Computed values

* α-cristobalite SiO2(101) with 4.9 single silanols per nm², etch step (*O)3GeF + H2O(g) → (*O)2GeF(OH) + *OH (H2O breaking the Ge-O back bond; Ge in place of the reacting Si atom), 1.63 nm² cell: transition-state theory on rev-vdW-DF2//r2SCAN+rVV10 (remark: r2SCAN+rVV10 missed its lab check on barriers; a higher saddle may lie on the way) base-10 logarithm of the reaction rate in s⁻¹ per unoccupied site, starting from the gaseous reactant at 1 Torr and 25 °C -8.4, base-10 logarithm of the reaction rate in s⁻¹ per unoccupied site, starting from the gaseous reactant at 1 Torr and 250 °C -4.1, base-10 logarithm of the reaction rate in s⁻¹ per unoccupied site, starting from the gaseous reactant at 1 Torr and 600 °C -1.7, base-10 logarithm of the first-order rate constant in s⁻¹ for reaction of the adsorbed reactant at 25 °C -8.1, base-10 logarithm of the first-order rate constant in s⁻¹ for reaction of the adsorbed reactant at 250 °C 0.4, base-10 logarithm of the first-order rate constant in s⁻¹ for reaction of the adsorbed reactant at 600 °C 4.9
* reaction SiHCl3(a) → SiCl3(a) + H(a) on IrSi(011), Si termination, b < a < c axis convention: rev-vdW-DF2 Si-H bond length in the transition state (breaking bond) 1.56 angstrom, modulus of the imaginary harmonic frequency of the transition structure on a rigid slab 60 cm-1, Q_ads^TS (Bader, net) -0.04 e, zero-point vibrational energy correction to the forward reaction barrier -0.01 eV
* Si0.5Ge0.5(100)-(2×1), with one H on each dimer atom, etch step (*Ge)2(*SiH)GeF + HF(g) + H2O(g) → (*Ge)(*SiH)GeF2 + *GeH + H2O(g) (HF breaking the Ge-Ge back bond, with H2O as the proton's relay), 1.22 nm² cell: RPBE//r2SCAN+rVV10 (remark: not checked against measurements; one random arrangement of the alloy) combined adsorption energy of the two reactant molecules before reaction (negative = exothermic) -0.42 eV, ΔE_rxn (separated reactants → separated products) 0.35 eV, energy of the adsorbed products relative to the separated reactants, before desorption 0.35 eV, energy change on desorption of the gaseous product 0.00 eV
* bare Mo(110), reaction [O]* + MoCl5 → Cl* + [O]MoCl4 at a full inhibitor layer of butanoic acid (bound by nPrCOOH → C4H7O* + O* + ½ H2; 3.9 per nm²), 1.54 nm² cell, gas at 10 Pa: transition-state theory on r2SCAN+rVV10 (remark: not checked against measurements; with estimated vibrations) log10 of the backward rate constant (s⁻¹) at 400 °C 7.0, Arrhenius activation energy for desorption of the gaseous product at 400 °C 1.45 eV, log10 of the prefactor of desorption of the gaseous product in s⁻¹ at 400 °C 17.7, log10 of the desorption rate constant of the gaseous product in s⁻¹ at 400 °C 6.9, log10 of the fraction of impinging molecules that react at 400 °C -1.5
* clean Si-Co-Si trilayer-terminated CoSi2(111), surface Si atom (bonded to 3 Co and 3 Si, and to Cl of the adsorbate; level with the adsorbate-free surface's top heavy atom) beside reacted SiH3Cl (split into SiH3 (on Co and Si) and Cl (on Co and Si)), coverage 0.91 per nm²: r2SCAN ΔSCF on r2SCAN+rVV10 geometries (remark: its lab check passed, but had no case like this; other products may be lower) Si 2p3/2 core-level binding energy (CLBE, Fermi-level reference, aligned to one measured peak) 99.63 eV, Si 2p3/2 chemical shift referenced to the substrate's own Si 2p3/2 line 0.24 eV, initial-state contribution to the substrate-referenced silicon 2p3/2 binding-energy shift 0.31 eV, core-hole screening contribution to the Si 2p3/2 BE shift relative to the substrate signal -0.07 eV
* Ta(NtBu)(NEt2)3 adsorbed on β-Si3N4(0001) with 6.0 OH and 6.0 NH per nm², coverage 0.67 per nm², intact: r2SCAN+rVV10 (remark: the surface is metastable, as it has a lower form; at best metastable, as a reacted form is lower in r2SCAN+rVV10) net Bader charge of the adsorbate 0.12 e, vacuum-level change caused by the adsorbate -0.71 eV
* pristine W(110), reaction Mo(NMe2)4 → C8H23MoN4* + H* (by C-H scission; Mo(NMe2)4 = tetrakis(dimethylamido)molybdenum) at a full inhibitor layer of acetylacetone (enol) (bound by Hacac → C5H7O2* + ½ H2; 2.7 per nm²), 1.48 nm² cell, gas at 10 Pa: transition-state theory on r2SCAN+rVV10 (remark: not checked against measurements; a product has no bond to the surface, and might desorb; assumes that the H is carried off; with estimated vibrations) base-10 logarithm of the per-site net rate in s⁻¹ at 150 °C, assuming no competing reactions -17.7, base-10 logarithm of the per-site net rate in s⁻¹ at 250 °C, assuming no competing reactions -15.5, base-10 logarithm of the per-site net rate in s⁻¹ at 350 °C, assuming no competing reactions -14.0
* tetragonal IrO2 (P42/mnm), neutral Ir monovacancy, removed Ir referred to the pure element: RPBE on rescaled r2SCAN geometries (remark: not checked against measurements) energy of formation 2.29 eV
* cubic LiPt7 (Fm-3m), r2SCAN structure: r2SCAN with spin–orbit coupling vF (Fermi-surface average) 4.53 ×10⁵ m/s
* CH2NH* → CH2N* + H* on N/Ti-terminated TiN(100): optB88-vdW//rev-vdW-DF2 (remark: not checked against measurements) ΔEr (each adsorbed species calculated separately) 0.59 eV
* gas-phase ion-pair formation e⁻ + TiCp2Me → TiCpMe⁺ + Cp⁻ + e⁻: PBE0-D3(BJ)//ωB97X-D3(BJ) (remark: not checked against measurements) thermodynamic threshold energy at 0 K 8.30 eV
* amorphous oxide of In and Zn in the atomic ratio 5:1, O atom (bonded to 1 In and 2 Zn; 2.65 Å from the defect) at interstitial H (charge -1; as a hydroxyl; nearest metals Zn at 2.4 Å, Zn at 2.5 Å, In at 2.7 Å, In at 2.7 Å and In at 3.5 Å): r2SCAN (remark: not checked against measurements; a learned potential made the glass; it may ionize in a larger cell; metals trap two of the electrons, and in HSE06 such forms are almost never as stable as charge +1; includes a lasting rearrangement of the glass; without the cell's charged background, about 0.2 eV higher per unit of positive charge; with the core hole its sign may differ) O 1s binding energy shift without final-state effects, relative to the O average in the defect-free film -0.28 eV, O 1s binding energy shift in the initial-state approximation, relative to the same atom without the defect 0.14 eV
* CH3NC(CH3)(O)NCH3* → Me-amd* + O* on the Ni(111) surface, Me-amd: N,N'-dimethylacetamidinate: rev-vdW-DF2 (remark: this method missed its lab check) activation energy from the adsorbed reactant 0.37 eV
* wurtzite-type GaN with lithium substituted on 12.5% and niobium on 12.5% of the cation sites, stress-free, one quasi-random Ga36Li6Nb6N48 cell, single domain: r2SCAN (remark: not checked against measurements; the gap is narrow, which makes responses unsure) elastic stiffness C11 275 GPa, elastic stiffness C12 123 GPa, elastic stiffness C13 85 GPa, elastic stiffness C33 225 GPa, elastic stiffness C44 79 GPa
* stack of α-In2Se3-type In2S3 (fourfold side down), α-In2Se3-type In2S3 (fourfold side up) and α-In2Se3-type In2S3 (fourfold side down) (bottom to top) in AbBcA BcAaB AbBcA stacking, sites lettered from the bottom, anions in capitals: HSE06-D3(BJ) on r2SCAN+rVV10 geometries (remark: not checked against measurements) electrostatic potential jump from the vacuum below to the vacuum above -1692.4 mV, out-of-plane polarization P_2D (positive upward) -14.985 pC/m
* MoBr4(g) + 4 SiH3CH3(g) → MoSi2(s) + 2 SiBr2(g) + 6 H2(g) + 4 CH3(g): CCSD(T) with measured sublimation enthalpies and rev-vdW-DF2's formation energy of the solid ΔHr at 298 K 6.15 eV